diamond-cubic Ge, N_Ge–N_Ge, 0 charge state, lattice parameters fixed at experimental values by r²SCAN (remark: such values missed their lab check; one k-point can split like atoms by about 0.3 eV) → initial-state Ge 2p core-level binding-energy shift relative to the perfect crystal, averaged over 6 atoms 2.9 Å from the defect center 0.44 eV, initial-state Ge 2p core-level binding-energy shift relative to the perfect crystal, averaged over 2 atoms 4.0 Å from the defect center 0.08 eV, initial-state Ge 2p core-level binding-energy shift relative to the perfect crystal, averaged over 6 atoms 5.1 Å from the defect center -0.13 eV